Calculated properties

We ran hybrid DFT (HSE06) on TlPbGaF6 [P3] (remark: doubtful: it relaxed to a cell whose proportions differ from the given one's by over 8%) and found that its lowest optical phonon frequency at Γ (imaginary shown as negative) is 45.38 cm-1.
When CdHgSSe [Pmm2] is calculated with DFT (r2SCAN) (remark: without LO-TO splitting), the highest optical phonon frequency at Γ is 249 cm-1.
When NbPtCu [P-6m2] is calculated with hybrid DFT (HSE06), the Debye temperature Θ_D from the average sound velocity is 324.8 K.
We ran BLYP on CoGe2 [C2/m] (remark: doubtful: it includes the strain energy of another functional's geometry) and found that its ΔH_f is 0.16 eV per atom.
When Ti6InGa [P-6m2] is calculated with MACE-MPA-0 (machine-learned potential), the ΔH_f is -0.22 eV per atom.
We ran DFT (r2SCAN) on La6As3P [Cm] (+1% uniaxial strain along [100]) (remark: without LO-TO splitting) and found that its highest optical phonon frequency at Γ is 246 cm-1.
When HfSnS4 [P3m1] (+1.5% biaxial strain in the (0001) plane) is calculated with vdW-DF-C09, the strain-induced change in total energy is 4.755 meV atom⁻¹ and the mean in-plane stress (negative in compression) is 2.216 GPa.
When GaAlBAs3 [P3m1] (at 5 GPa) is calculated with DFT-PBEsol, the volume is 18.7 A^3/atom.
When CsNaLiTaS4 [I-4] is calculated with vdW-DF3-opt2, the volume is 27.1 A^3/atom.
We ran DFT (r2SCAN) on Na6Ga2As3P [Cm] and found that its electron effective mass m* is 0.55 mₑ.
We ran SevenNet-l3i5 (machine-learned potential) on CsRbSrCaAs2 [Pmm2] and found that its volume is 39.6 A^3/atom.
When HfNbCS [P-6m2] is calculated with PBEsol+SOC, the DOS near E_F (about ±0.2 eV) is 0.343 states/eV per atom.
When ZnMg3S3Se [R3m] is calculated with DFT (r2SCAN), the unit cell dimension a is 3.999 Å, the unit-cell edge length c is 39.38 Å, the density is 2.864 g cm⁻³, the mean nearest-neighbour distance is 2.423 Å, the shortest Se–neighbor distance in the first coordination shell is 2.515 Å and the longest Se bond length in the first coordination shell is 2.568 Å.
We ran DFT (r2SCAN) on TiMn2Ga [Fm-3m] (-1.2% biaxial strain in the (001) plane) (remark: doubtful) and found that its lowest optical phonon frequency at Γ (imaginary shown as negative) is 178.4 cm-1.
When GePtO4 [P2/m] is calculated with hybrid DFT (HSE06), the computed VBM–CBM gap is 1.49 eV.
We ran DFT (r2SCAN) on NbCoMo4 [Cmm2] (+1.6% biaxial strain in the (001) plane) and found that its lowest optical phonon frequency at Γ (imaginary shown as negative) is -44.32 cm-1.
When MnNi2O6 [P-31m] is calculated with rVV10, the elastic stiffness coefficient c33 is 48.19 GPa, the elastic stiffness coefficient c44 is 9.75 GPa, the maximum phonon frequency at Γ (simulation cell) is 584.2 cm-1, the maximum local spin moment is 2.464 μ_B and the polycrystalline Poisson's ratio ν (Hill average) is 0.260.
When W2SiGe [P2/m] is calculated with DFT (r2SCAN), the volume is 14.9 A^3/atom.
We ran DFT-PBEsol on SrCa3Te2S2 [Cmmm] and found that its electron effective mass m* is 0.33 mₑ.
We ran AM05 on W4SiC2P [P-6m2] (on the lattice of Nb4SiC2P) and found that its DOS near E_F (about ±0.2 eV) is 0.551 states/eV per atom.
We ran DFT (r2SCAN) on Sn2GeSi [Pmm2] (-2.25% uniaxial strain along [010]) and found that its unit cell dimension a is 4.248 Å, its b is 4.201 Å, its unit-cell edge length c is 6.166 Å, its density is 5.104 g cm⁻³, its mean nearest-neighbour distance is 2.548 Å and its shortest Sn–neighbor distance in the first coordination shell is 2.588 Å.
When ScAgZnAl [F-43m] (+3% biaxial strain in the (001) plane, other dimensions held) is calculated with hybrid DFT (HSE06), the average v_F is 8.662 10⁵ m/s, the strain-induced change in total energy is 17.37 meV atom⁻¹ and the mean in-plane stress (negative in compression) is 4.952 GPa.
We ran PET-OMat-S (machine-learned potential) on InAl2NP2 [Imm2] and found that its Hill shear modulus is 49.20 GPa, its E_Hill is 125.1 GPa, its polycrystalline Poisson's ratio ν (Hill average) is 0.272, its estimated Vickers hardness (empirical correlation) is 7.429 GPa, its polycrystalline longitudinal elastic wave velocity v_l is 6.575 km s⁻¹ and its shear sound speed (polycrystalline) is 3.683 km s⁻¹.
When Li5CuO4 [C2/m] is calculated with MACE-MPA-0 (machine-learned potential), the ΔH_f is -1.68 eV per atom.